DFT results

Crystal  System  Method  Remark  Result
the reaction SiHCl3* → SiCl3* + H* on Si-terminated tetragonal MoSi2(112) precovered with 4.0 N(CH3)2 per nm²  1.24 nm² cell  harmonic transition-state theory on RPBE//rev-vdW-DF2  the barrier may be too low, as DFT didn't follow the whole path; may be too fast, as any rise to the separated fragments isn't counted; the reactant is unbound in this method, so this means little  log10 of the forward rate coefficient in s⁻¹ at 200 °C -2.1; log10 of the forward rate coefficient in s⁻¹ at 300 °C 0.4; log10 of the forward rate coefficient in s⁻¹ at 400 °C 2.2
dissociation of adsorbed Co(CH₂CHCH₂)(CO)₃ into adsorbed Co(CH₂CHCH₂)(CO)₂ and CO on the Co/Si-terminated CoSi(100) surface bearing 2.6 CH₂CHCH₂ per nm²  in-plane cell area 1.56 nm²  harmonic transition-state theory on r2SCAN+rVV10//rev-vdW-DF2  the same calculation in rev-vdW-DF2 missed its lab check on clean surfaces' barriers; the barrier may be too high, as the path starts above the reactants' lowest state; the slab's lower magnetic state isn't used; may be too fast, as any rise to the separated fragments isn't counted  log10 of the forward rate coefficient in s⁻¹ at 200 °C 2.8; log10 of the forward rate coefficient in s⁻¹ at 300 °C 4.7; log10 of the forward rate coefficient in s⁻¹ at 400 °C 6.1
dissociation of adsorbed Mo(cyclo[CCHCHCHCHCH])(C₆H₆) into Mo(C₆H₆)* and cyclo[CCHCHCHCHCH]* on Mo(110)  -  harmonic transition-state theory on optB88-vdW//rev-vdW-DF2  the same calculation in rev-vdW-DF2 missed its lab check on barriers; an adsorbate's ring lies on the surface, and has nearly left its metal; the saddle has no imaginary mode on a rigid slab  log10 of the forward rate coefficient in s⁻¹ at 200 °C 3.9
the reaction Pt(CH3)2(CO)2* → Pt(CH3)(CO)2* + CH3* on Si-terminated PtSi(011) (axes b < a < c) precovered with 17.7 Pt per nm²  1.58 nm² cell  harmonic transition-state theory on RPBE//rev-vdW-DF2  an adsorbed state may be short-lived; it may split as it lands; may be too fast, as any rise to the separated fragments isn't counted  log10 of the forward rate coefficient in s⁻¹ at 200 °C 7.6; log10 of the forward rate coefficient in s⁻¹ at 300 °C 8.6; log10 of the forward rate coefficient in s⁻¹ at 400 °C 9.2
reaction Ru(Me-amd)2(CO)2* → Ru(Me-amd)2(CO)* + CO* on Al-terminated RuAl(100) precovered with 22.3 Ru per nm²  1.61 nm² cell, Me-amd: N,N'-dimethylacetamidinate  harmonic transition-state theory on optB88-vdW//rev-vdW-DF2  the same calculation in rev-vdW-DF2 missed its lab check on clean surfaces' barriers; an adsorbed state may be short-lived; the program warned about an electronic state; the search may have missed a lower arrangement of the layer; may be too fast, as any rise to the separated fragments isn't counted  log10 of the forward rate coefficient in s⁻¹ at 200 °C 9.9; log10 of the forward rate coefficient in s⁻¹ at 300 °C 10.5; log10 of the forward rate coefficient in s⁻¹ at 400 °C 10.9
the reaction CoCl2* + H* → CoCl* + HCl* on Si-terminated CoSi2(111) precovered with 10.8 H per nm²  1.12 nm² cell  harmonic transition-state theory on r2SCAN+rVV10//rev-vdW-DF2  the same calculation in rev-vdW-DF2 missed its lab check on clean surfaces' barriers; the layer rearranges into a higher form than its reference, and a lower one may exist; the barrier may be too low, as DFT didn't follow the whole path  log10 of the site-normalized forward rate constant in s⁻¹ at unit coverages, 200 °C -1.4; log10 of the site-normalized forward rate constant in s⁻¹ at unit coverages, 300 °C 1.2; log10 of the site-normalized forward rate constant in s⁻¹ at unit coverages, 400 °C 3.1; base-10 logarithm of the per-site reverse rate constant in s⁻¹ at 300 °C and unit coverages 9.4
reaction CCH₂CHCCCHCHC* + O* → CCHCHCCCHCHC* + OH* on the Ir(100) surface  -  harmonic transition-state theory on RPBE//rev-vdW-DF2  a much lower path may exist  log10 of the site-normalized forward rate constant in s⁻¹ at unit coverages, 200 °C 2.5; log10 of the site-normalized forward rate constant in s⁻¹ at unit coverages, 300 °C 4.4; log10 of the site-normalized forward rate constant in s⁻¹ at unit coverages, 400 °C 5.8; base-10 logarithm of the per-site reverse rate constant in s⁻¹ at 300 °C and unit coverages 2.9
surface dissociation step SiCl₂N(CH₃)₂* + * → SiClN(CH₃)₂* + Cl* on Si/Ti-terminated Ti₅Si₃(0001)  -  harmonic transition-state theory on rev-vdW-DF2  this method missed its lab check on barriers; the program warned about an electronic state; the barrier may be too low, as DFT didn't follow the whole path  log10 of the forward rate coefficient in s⁻¹ at 200 °C 3.7; log10 of the forward rate coefficient in s⁻¹ at 300 °C 5.4; log10 of the forward rate coefficient in s⁻¹ at 400 °C 6.5; base-10 logarithm of the per-site reverse rate constant in s⁻¹ at 300 °C and unit coverages -6.2
N(CH₃)₃ transfer from adsorbed Al(N(CH₃)₃) to the Al-terminated NiAl(100) surface leaving an adsorbed Al atom  -  harmonic transition-state theory on RPBE//rev-vdW-DF2  -  log10 of the forward rate coefficient in s⁻¹ at 200 °C 5.6; log10 of the forward rate coefficient in s⁻¹ at 300 °C 7.0; log10 of the forward rate coefficient in s⁻¹ at 400 °C 8.0; base-10 logarithm of the per-site reverse rate constant in s⁻¹ at 300 °C and unit coverages 10.3
SiH₂Br₂* → SiH₂Br* + Br* on Si-terminated HfSi(210) (b < c < a)  -  harmonic transition-state theory on RPBE//rev-vdW-DF2  it probably has a faster way to split  log10 of the forward rate coefficient in s⁻¹ at 200 °C 11.2; log10 of the forward rate coefficient in s⁻¹ at 300 °C 11.4; log10 of the forward rate coefficient in s⁻¹ at 400 °C 11.5; base-10 logarithm of the per-site reverse rate constant in s⁻¹ at 300 °C and unit coverages 5.6; log10 of the reactive sticking coefficient at 300 °C 0.0
dissociation of adsorbed SiH₄ into adsorbed SiH₃ and H on Cl-covered, Si-terminated tetragonal WSi₂(112) (8.0 Cl nm⁻²)  in-plane cell area 1.24 nm²  harmonic transition-state theory on rev-vdW-DF2  this method missed its lab check on clean surfaces' barriers; the surface itself rearranges; the layer rearranges into a lower form than its reference; the layer has a lower arrangement that the search missed; counts from the reactant's rearranged layer; may include a further rebuilding of the surface  log10 of the forward rate coefficient in s⁻¹ at 200 °C -6.1; log10 of the forward rate coefficient in s⁻¹ at 300 °C -3.1; log10 of the forward rate coefficient in s⁻¹ at 400 °C -1.0
SiH₃Cl(ads) → SiH₃(ads) + Cl(ads) on NbSi₂(101̄2) (Si termination, Si precoverage 13.7 nm⁻²)  in-plane cell area 1.53 nm²  harmonic transition-state theory on rev-vdW-DF2  this method missed its lab check on clean surfaces' barriers; the layer has a lower arrangement that the search missed  log10 of the forward rate coefficient in s⁻¹ at 200 °C 5.7; log10 of the forward rate coefficient in s⁻¹ at 300 °C 6.8; log10 of the forward rate coefficient in s⁻¹ at 400 °C 7.6; log10 of the reactive sticking coefficient at 300 °C -5.0
NiSi(010) surface step CH₂CCHC(CH₂)OH(ad) → CH₂CCHC(CH₂)O(ad) + H(ad) (Ni/Si-terminated, cell edges b < a < c)  -  harmonic transition-state theory on RPBE//rev-vdW-DF2  -  log10 of the forward rate coefficient in s⁻¹ at 200 °C 4.8; log10 of the forward rate coefficient in s⁻¹ at 300 °C 6.1; log10 of the forward rate coefficient in s⁻¹ at 400 °C 7.0; base-10 logarithm of the per-site reverse rate constant in s⁻¹ at 300 °C and unit coverages 1.4; log10 of the reactive sticking coefficient at 300 °C 0.0
the reaction SiBrCl3* → SiBrCl2* + Cl* on Si-terminated ZrSi2(021) (axes c < a < b)  -  harmonic transition-state theory on optB88-vdW//rev-vdW-DF2  the same calculation in rev-vdW-DF2 missed its lab check on barriers; DFT didn't follow the whole path  log10 of the forward rate coefficient in s⁻¹ at 200 °C 9.7; log10 of the forward rate coefficient in s⁻¹ at 300 °C 10.2; log10 of the forward rate coefficient in s⁻¹ at 400 °C 10.5; base-10 logarithm of the per-site reverse rate constant in s⁻¹ at 300 °C and unit coverages -4.0; log10 of the reactive sticking coefficient at 300 °C -2.2
Al(CH₃CH(CH₂)CH₃)2F → Al(CH₃CH(CH₂)CH₃)F + CH₃CH(CH₂)CH₃ (all species adsorbed, Ni₂Al₃(101̄1), Al termination)  -  harmonic transition-state theory on r2SCAN+rVV10//rev-vdW-DF2  the same calculation in rev-vdW-DF2 missed its lab check on barriers  log10 of the forward rate coefficient in s⁻¹ at 200 °C 7.3; log10 of the forward rate coefficient in s⁻¹ at 300 °C 8.1; log10 of the forward rate coefficient in s⁻¹ at 400 °C 8.7; base-10 logarithm of the per-site reverse rate constant in s⁻¹ at 300 °C and unit coverages 5.4; log10 of the reactive sticking coefficient at 300 °C 0.0
the reaction Hf(N(CH3)2)4(NH2)* → Hf(HN(CH3)2)(N(CH3)2)3(NH)* on Hf/N-terminated HfN(100)  -  harmonic transition-state theory on optB88-vdW//rev-vdW-DF2  the same calculation in rev-vdW-DF2 missed its lab check on barriers  log10 of the forward rate coefficient in s⁻¹ at 200 °C 0.6; log10 of the forward rate coefficient in s⁻¹ at 300 °C 2.6; log10 of the forward rate coefficient in s⁻¹ at 400 °C 4.0; log10(k_rev/s⁻¹) at 300 °C 3.6
reaction Ru(C2H5)Cp(CO)2* → RuCp(CO)2* + C2H5* on Ru(10-15) precovered with 11.8 H per nm²  in-plane cell area 1.69 nm²  harmonic transition-state theory on RPBE//rev-vdW-DF2  may be too fast, as any rise to the separated fragments isn't counted; the reactant is unbound in this method, so this means little  log10 of the forward rate coefficient in s⁻¹ at 200 °C 7.6; log10 of the forward rate coefficient in s⁻¹ at 300 °C 8.4; log10 of the forward rate coefficient in s⁻¹ at 400 °C 9.0
reaction C2H2* → 2 CH* on Al/Cu-terminated η2-CuAl(001) (axes b < c < a)  -  harmonic transition-state theory on RPBE//rev-vdW-DF2  -  log10 of the forward rate coefficient in s⁻¹ at 200 °C -10.7; log10 of the forward rate coefficient in s⁻¹ at 300 °C -6.6; log10 of the forward rate coefficient in s⁻¹ at 400 °C -3.7; base-10 logarithm of the per-site reverse rate constant in s⁻¹ at 300 °C and unit coverages -3.1; log10 of the reactive sticking coefficient at 300 °C -9.8
dissociation of adsorbed SiHI₂ into adsorbed SiI₂ and H on Si/Ti-terminated C54 TiSi₂(131) (a < b < c setting)  -  harmonic transition-state theory on r2SCAN+rVV10//rev-vdW-DF2  the same calculation in rev-vdW-DF2 missed its lab check on barriers; a lower path, on which other bonds change too, may exist  log10 of the forward rate coefficient in s⁻¹ at 200 °C 0.7; log10 of the forward rate coefficient in s⁻¹ at 300 °C 2.9; log10 of the forward rate coefficient in s⁻¹ at 400 °C 4.5; base-10 logarithm of the per-site reverse rate constant in s⁻¹ at 300 °C and unit coverages 7.1
the reaction Si2H6* + I* → SiH3SiH2* + HI* on Si-terminated Mo3Si(110) precovered with 5.9 I per nm²  1.35 nm² cell  harmonic transition-state theory on optB88-vdW//rev-vdW-DF2  the same calculation in rev-vdW-DF2 missed its lab check on clean surfaces' barriers; it may split as it lands; the barrier may be too high, as the path starts above the reactants' lowest state; the layer rearranges into a higher form than its reference, and a lower one may exist  log10 of the site-normalized forward rate constant in s⁻¹ at unit coverages, 200 °C -3.8; log10 of the site-normalized forward rate constant in s⁻¹ at unit coverages, 300 °C -1.2; log10 of the site-normalized forward rate constant in s⁻¹ at unit coverages, 400 °C 0.6
reaction Rh(acac)(cod)* → Rh(cyclo[CH2CH2CHCHCH2CHCHCH])(acac)* + H* on Rh(111) precovered with 5.7 CO per nm²  1.57 nm² cell, acac: acetylacetonate, cod: 1,5-cyclooctadiene  harmonic transition-state theory on optB88-vdW//rev-vdW-DF2  the same calculation in rev-vdW-DF2 missed its lab check on clean surfaces' barriers; may be too fast, as any rise to the separated fragments isn't counted  log10 of the forward rate coefficient in s⁻¹ at 200 °C 4.5; log10 of the forward rate coefficient in s⁻¹ at 300 °C 6.0; log10 of the forward rate coefficient in s⁻¹ at 400 °C 7.0
the reaction SiHCl3* → SiHCl2* + Cl* on Si-terminated IrSi(011) (axes b < a < c) precovered with 7.6 Cl per nm²  1.57 nm² cell  harmonic transition-state theory on r2SCAN+rVV10//rev-vdW-DF2  the same calculation in rev-vdW-DF2 missed its lab check on clean surfaces' barriers; the layer rearranges into a higher form than its reference, and a lower one may exist; may be too fast, as any rise to the separated fragments isn't counted  log10 of the forward rate coefficient in s⁻¹ at 200 °C -6.2; log10 of the forward rate coefficient in s⁻¹ at 300 °C -3.1; log10 of the forward rate coefficient in s⁻¹ at 400 °C -0.9; log₁₀ of the reaction probability per gas-surface collision at 300 °C, without blocking by the layer -16.7
reaction Al(CH3)* → Al* + CH3* on Al/Rh-terminated RhAl(110) precovered with 15.8 Al per nm²  in-plane cell area 1.01 nm²  harmonic transition-state theory on r2SCAN+rVV10//rev-vdW-DF2  the same calculation in rev-vdW-DF2 missed its lab check on clean surfaces' barriers; the surface itself rearranges  log10 of the forward rate coefficient in s⁻¹ at 200 °C 3.7; log10 of the forward rate coefficient in s⁻¹ at 300 °C 5.2; log10 of the forward rate coefficient in s⁻¹ at 400 °C 6.2; base-10 logarithm of the per-site reverse rate constant in s⁻¹ at 300 °C and unit coverages 9.0
SiH₃CH₃* → SiH₂CH₃* + H* on CsCl-type RuSi(110), Ru/Si termination, 6.2 CO per nm² precoverage  in-plane cell area 0.97 nm²  harmonic transition-state theory on rev-vdW-DF2  this method missed its lab check on clean surfaces' barriers; it may split as it lands  log10 of the forward rate coefficient in s⁻¹ at 200 °C 6.4; log10 of the forward rate coefficient in s⁻¹ at 300 °C 7.6; log10 of the forward rate coefficient in s⁻¹ at 400 °C 8.4